At the r2SCAN+rVV10 level, C₄H₆CuN₈ in P2₁/c shows a ratio of bulk to shear moduli (K/G) of 2.32, a longitudinal speed of sound of 3.89 km/s, a transverse sound velocity of 2.03 km/s, a mean sound velocity v_m of 2.28 km/s, a θ_D of 307 K and a minimal lattice thermal conductivity (k_min) of 0.91 W/(m·K).

According to r2SCAN, P2 Si1 Sr1 in I4̄2d has a ratio of bulk to shear moduli (K/G) of 2.04, a longitudinal speed of sound of 5.57 km/s, a transverse sound velocity of 3.03 km/s, a mean sound velocity v_m of 3.38 km/s, a θ_D of 354 K and a minimal lattice thermal conductivity (k_min) of 0.80 W/(m·K).

At the r2SCAN level, Cu3MnS4 in P-43m shows a ratio of bulk to shear moduli (K/G) of 1.86, a longitudinal speed of sound of 4.39 km/s, a transverse sound velocity of 2.45 km/s, a mean sound velocity v_m of 2.73 km/s, a θ_D of 301 K and a minimal lattice thermal conductivity (k_min) of 0.71 W/(m·K).

According to r2SCAN, YNi2Sn2 in C2/m (remark: metallic, and in good metals electrons carry most of the heat) has a ratio of bulk to shear moduli (K/G) of 3.24, a longitudinal speed of sound of 4.35 km/s, a transverse sound velocity of 2.04 km/s, a mean sound velocity v_m of 2.29 km/s, a θ_D of 254 K and a minimal lattice thermal conductivity (k_min) of 0.65 W/(m·K).

According to r2SCAN, Na2C2O4 in P21/c has a ratio of bulk to shear moduli (K/G) of 2.12, a longitudinal speed of sound of 5.40 km/s, a transverse sound velocity of 2.91 km/s, a mean sound velocity v_m of 3.24 km/s, a θ_D of 426 K and a minimal lattice thermal conductivity (k_min) of 1.2 W/(m·K).

At the r2SCAN level, Sc₄Rh₃Al intermetallic in P4/mmm (remark: metallic, and in good metals electrons carry most of the heat) shows a ratio of bulk to shear moduli (K/G) of 2.70, a longitudinal speed of sound of 5.53 km/s, a transverse sound velocity of 2.75 km/s, a mean sound velocity v_m of 3.09 km/s, a θ_D of 356 K and a minimal lattice thermal conductivity (k_min) of 0.92 W/(m·K).

At the r2SCAN level, zirconium tin carbide (Zr₃SnC₂) in P6₃/mmc (remark: metallic, and in good metals electrons carry most of the heat) shows a ratio of bulk to shear moduli (K/G) of 1.46, a longitudinal speed of sound of 6.55 km/s, a transverse sound velocity of 3.92 km/s, a mean sound velocity v_m of 4.34 km/s, a θ_D of 508 K and a minimal lattice thermal conductivity (k_min) of 1.2 W/(m·K).

According to r2SCAN, La1 N1 Ru2 Sb1 in Cmcm (remark: metallic, and in good metals electrons carry most of the heat) has a ratio of bulk to shear moduli (K/G) of 2.61, a longitudinal speed of sound of 5.06 km/s, a transverse sound velocity of 2.55 km/s, a mean sound velocity v_m of 2.86 km/s, a θ_D of 324 K and a minimal lattice thermal conductivity (k_min) of 0.82 W/(m·K).

According to r2SCAN, MgTi₃Pd₁₂ intermetallic in P4/mmm (remark: metallic, and in good metals electrons carry most of the heat) has a ratio of bulk to shear moduli (K/G) of 2.33, a longitudinal speed of sound of 5.26 km/s, a transverse sound velocity of 2.75 km/s, a mean sound velocity v_m of 3.07 km/s, a θ_D of 372 K and a minimal lattice thermal conductivity (k_min) of 0.99 W/(m·K).

At the r2SCAN level, La2IrAg in P21/m (remark: metallic, and in good metals electrons carry most of the heat) shows a ratio of bulk to shear moduli (K/G) of 3.50, a longitudinal speed of sound of 2.93 km/s, a transverse sound velocity of 1.33 km/s, a mean sound velocity v_m of 1.50 km/s, a θ_D of 149 K and a minimal lattice thermal conductivity (k_min) of 0.35 W/(m·K).

According to r2SCAN, rubidium potassium iridium hydride (Rb₂KIrH₆) in Fm3̄m has a ratio of bulk to shear moduli (K/G) of 1.60, a longitudinal speed of sound of 3.40 km/s, a transverse sound velocity of 1.99 km/s, a mean sound velocity v_m of 2.20 km/s, a θ_D of 262 K and a minimal lattice thermal conductivity (k_min) of 0.66 W/(m·K).

At the r2SCAN level, zinc gallium rhodium oxide (Zn₃GaRhO₆) in R3m shows a ratio of bulk to shear moduli (K/G) of 3.29, a longitudinal speed of sound of 6.42 km/s, a transverse sound velocity of 2.99 km/s, a mean sound velocity v_m of 3.36 km/s, a θ_D of 448 K and a minimal lattice thermal conductivity (k_min) of 1.4 W/(m·K).

According to r2SCAN, La₃Co₂In₃ intermetallic in C2/m (remark: metallic, and in good metals electrons carry most of the heat) has a ratio of bulk to shear moduli (K/G) of 2.87, a longitudinal speed of sound of 3.41 km/s, a transverse sound velocity of 1.67 km/s, a mean sound velocity v_m of 1.87 km/s, a θ_D of 192 K and a minimal lattice thermal conductivity (k_min) of 0.45 W/(m·K).

According to r2SCAN, Tl3RhO6 in R-3 has a ratio of bulk to shear moduli (K/G) of 2.90, a longitudinal speed of sound of 4.43 km/s, a transverse sound velocity of 2.15 km/s, a mean sound velocity v_m of 2.42 km/s, a θ_D of 300 K and a minimal lattice thermal conductivity (k_min) of 0.84 W/(m·K).

According to r2SCAN, RbNaSeO3 in P-3m1 has a ratio of bulk to shear moduli (K/G) of 1.82, a longitudinal speed of sound of 3.96 km/s, a transverse sound velocity of 2.23 km/s, a mean sound velocity v_m of 2.48 km/s, a θ_D of 289 K and a minimal lattice thermal conductivity (k_min) of 0.72 W/(m·K).

According to r2SCAN, strontium zirconium oxide (SrZrO₃) in Imma has a ratio of bulk to shear moduli (K/G) of 1.91, a longitudinal speed of sound of 7.10 km/s, a transverse sound velocity of 3.94 km/s, a mean sound velocity v_m of 4.39 km/s, a θ_D of 543 K and a minimal lattice thermal conductivity (k_min) of 1.4 W/(m·K).